[r2SCAN] Sc2CuAl3 (P63/mmc): ε2 at 3 eV excluding the intraband (Drude) term = 12, ε2 at 5 eV excluding the intraband (Drude) term = 11
[r2SCAN] tetragonal Pd₅Zr₄Sc (#123): ε2 at 0.5 eV excluding the intraband (Drude) term = 76, ε2 at 0.75 eV excluding the intraband (Drude) term = 45, ε2 at 1 eV excluding the intraband (Drude) term = 26, ε2 at 1.25 eV excluding the intraband (Drude) term = 19, ε2 at 1.5 eV excluding the intraband (Drude) term = 14, ε2 at 2 eV excluding the intraband (Drude) term = 6.6
[r2SCAN] Y6PtP2S3 (C2/m): ε2 at 0.5 eV excluding the intraband (Drude) term = 49, ε2 at 0.75 eV excluding the intraband (Drude) term = 33, ε2 at 1 eV excluding the intraband (Drude) term = 19, ε2 at 1.25 eV excluding the intraband (Drude) term = 13, ε2 at 1.5 eV excluding the intraband (Drude) term = 7.6, ε2 at 2 eV excluding the intraband (Drude) term = 4.9
[r2SCAN] orthorhombic AgSrBaGe₃ (#69): ε2 at 0.5 eV excluding the intraband (Drude) term = 13, ε2 at 0.75 eV excluding the intraband (Drude) term = 20, ε2 at 1 eV excluding the intraband (Drude) term = 18, ε2 at 1.25 eV excluding the intraband (Drude) term = 14, ε2 at 1.5 eV excluding the intraband (Drude) term = 13, ε2 at 2 eV excluding the intraband (Drude) term = 16
[r2SCAN] hexagonal AlCu (#187): ε2 at 0.5 eV excluding the intraband (Drude) term = 12, ε2 at 0.75 eV excluding the intraband (Drude) term = 35, ε2 at 1 eV excluding the intraband (Drude) term = 55, ε2 at 1.25 eV excluding the intraband (Drude) term = 52, ε2 at 1.5 eV excluding the intraband (Drude) term = 44, ε2 at 2 eV excluding the intraband (Drude) term = 35
[r2SCAN] hexagonal Ir₃Lu₅ (#193): ε2 at 3 eV excluding the intraband (Drude) term = 16, ε2 at 5 eV excluding the intraband (Drude) term = 6.9
[r2SCAN] monoclinic Sn₃PtSr₂ (#8): ε2 at 0.5 eV excluding the intraband (Drude) term = 34, ε2 at 0.75 eV excluding the intraband (Drude) term = 31, ε2 at 1 eV excluding the intraband (Drude) term = 36, ε2 at 1.25 eV excluding the intraband (Drude) term = 26, ε2 at 1.5 eV excluding the intraband (Drude) term = 21, ε2 at 2 eV excluding the intraband (Drude) term = 23
[r2SCAN] cubic InAuPtPd (#216): ε2 at 3 eV excluding the intraband (Drude) term = 7.8, ε2 at 5 eV excluding the intraband (Drude) term = 5.8
[r2SCAN] tetragonal Sn₂Ba₄F (#139): ε2 at 3 eV excluding the intraband (Drude) term = 7.2, ε2 at 5 eV excluding the intraband (Drude) term = 4.0
[r2SCAN] orthorhombic Ga₈Pd₃Ca₃ (#71): ε2 at 0.5 eV excluding the intraband (Drude) term = 50, ε2 at 0.75 eV excluding the intraband (Drude) term = 35, ε2 at 1 eV excluding the intraband (Drude) term = 32, ε2 at 1.25 eV excluding the intraband (Drude) term = 30, ε2 at 1.5 eV excluding the intraband (Drude) term = 26, ε2 at 2 eV excluding the intraband (Drude) term = 23
[r2SCAN] rhombohedral Al₂Sc₄Y (#166): ε2 at 0.5 eV excluding the intraband (Drude) term = 60, ε2 at 0.75 eV excluding the intraband (Drude) term = 38, ε2 at 1 eV excluding the intraband (Drude) term = 33, ε2 at 1.25 eV excluding the intraband (Drude) term = 27, ε2 at 1.5 eV excluding the intraband (Drude) term = 21, ε2 at 2 eV excluding the intraband (Drude) term = 21
[r2SCAN] tetragonal AlZn₂Fe (#139): ε2 at 0.5 eV excluding the intraband (Drude) term = 26, ε2 at 0.75 eV excluding the intraband (Drude) term = 24, ε2 at 1 eV excluding the intraband (Drude) term = 30, ε2 at 1.25 eV excluding the intraband (Drude) term = 33, ε2 at 1.5 eV excluding the intraband (Drude) term = 28, ε2 at 2 eV excluding the intraband (Drude) term = 26
[r2SCAN] monoclinic In₂Pd₂La (#11): ε2 at 0.5 eV excluding the intraband (Drude) term = 73, ε2 at 0.75 eV excluding the intraband (Drude) term = 55, ε2 at 1 eV excluding the intraband (Drude) term = 38, ε2 at 1.25 eV excluding the intraband (Drude) term = 28, ε2 at 1.5 eV excluding the intraband (Drude) term = 20, ε2 at 2 eV excluding the intraband (Drude) term = 13
[r2SCAN] LaMgAgGe2 (I-4m2): ε2 at 3 eV excluding the intraband (Drude) term = 15, ε2 at 5 eV excluding the intraband (Drude) term = 8.4
[r2SCAN] tetragonal PdHf₂Sb₃ (#115): ε2 at 0.5 eV excluding the intraband (Drude) term = 32, ε2 at 0.75 eV excluding the intraband (Drude) term = 34, ε2 at 1 eV excluding the intraband (Drude) term = 30, ε2 at 1.25 eV excluding the intraband (Drude) term = 20, ε2 at 1.5 eV excluding the intraband (Drude) term = 19, ε2 at 2 eV excluding the intraband (Drude) term = 17
[r2SCAN] Rh5Ga4Al (P4/mmm): ε2 at 0.5 eV excluding the intraband (Drude) term = 15, ε2 at 0.75 eV excluding the intraband (Drude) term = 22, ε2 at 1 eV excluding the intraband (Drude) term = 22, ε2 at 1.25 eV excluding the intraband (Drude) term = 19, ε2 at 1.5 eV excluding the intraband (Drude) term = 17, ε2 at 2 eV excluding the intraband (Drude) term = 13
[r2SCAN] WPd12Zn3 (P4/mmm): ε2 at 0.5 eV excluding the intraband (Drude) term = 82, ε2 at 0.75 eV excluding the intraband (Drude) term = 81, ε2 at 1 eV excluding the intraband (Drude) term = 52, ε2 at 1.25 eV excluding the intraband (Drude) term = 40, ε2 at 1.5 eV excluding the intraband (Drude) term = 45, ε2 at 2 eV excluding the intraband (Drude) term = 22
[r2SCAN] monoclinic Ga₄Ni₂Y₃ (#12): ε2 at 3 eV excluding the intraband (Drude) term = 11, ε2 at 5 eV excluding the intraband (Drude) term = 9.7
[r2SCAN] monoclinic Cu₂SeS₃ (#6): ε2 at 3 eV excluding the intraband (Drude) term = 6.0, ε2 at 5 eV excluding the intraband (Drude) term = 5.5
[r2SCAN] orthorhombic Cu₂Y₃Si₃ (#63): ε2 at 3 eV excluding the intraband (Drude) term = 9.1, ε2 at 5 eV excluding the intraband (Drude) term = 9.4
[r2SCAN] tetragonal ZnCu₅Mg₄ (#123): ε2 at 0.5 eV excluding the intraband (Drude) term = 45, ε2 at 0.75 eV excluding the intraband (Drude) term = 23, ε2 at 1 eV excluding the intraband (Drude) term = 11, ε2 at 1.25 eV excluding the intraband (Drude) term = 8.7, ε2 at 1.5 eV excluding the intraband (Drude) term = 9.9, ε2 at 2 eV excluding the intraband (Drude) term = 18
[r2SCAN] Mg4Pd2Sn5 (P2/m): ε2 at 0.5 eV excluding the intraband (Drude) term = 127, ε2 at 0.75 eV excluding the intraband (Drude) term = 90, ε2 at 1 eV excluding the intraband (Drude) term = 62, ε2 at 1.25 eV excluding the intraband (Drude) term = 42, ε2 at 1.5 eV excluding the intraband (Drude) term = 31, ε2 at 2 eV excluding the intraband (Drude) term = 22
[r2SCAN] SrCuIn (P21/m): ε2 at 0.5 eV excluding the intraband (Drude) term = 29, ε2 at 0.75 eV excluding the intraband (Drude) term = 27, ε2 at 1 eV excluding the intraband (Drude) term = 24, ε2 at 1.25 eV excluding the intraband (Drude) term = 22, ε2 at 1.5 eV excluding the intraband (Drude) term = 21, ε2 at 2 eV excluding the intraband (Drude) term = 14
[r2SCAN] orthorhombic NiNb₂B₃ (#69): ε2 at 0.5 eV excluding the intraband (Drude) term = 74, ε2 at 0.75 eV excluding the intraband (Drude) term = 49, ε2 at 1 eV excluding the intraband (Drude) term = 28, ε2 at 1.25 eV excluding the intraband (Drude) term = 27, ε2 at 1.5 eV excluding the intraband (Drude) term = 21, ε2 at 2 eV excluding the intraband (Drude) term = 20